Computed values

| compound | case | theory | remark | Hf 4f7/2 binding energy (referenced to the vacuum level of the adsorbate-free surface, calibrated to one measured line) [eV] |
|---|---|---|---|---|
| amorphous HfO2 with 6.7 OH per nm² | Hf atom (in C6H17HfN2O; bonded to O and 2 N, and to 3 O of the surface) of the adsorbed product of the step O-Hf(NEtMe)3* + H2O → O-Hf(NEtMe)2(OH)* + HNEtMe (earlier: Hf(NEtMe)4 binds at O-H and loses NEtMe as HNEtMe), coverage 0.84 per nm² | r2SCAN ΔSCF on r2SCAN+rVV10 geometries | its lab check passed, but had no case like this; one small patch, and a learned potential made the glass; its calibration, in a metal, may not carry over; the product may have lower forms; less sure for a transition metal in a compound | 19.92 |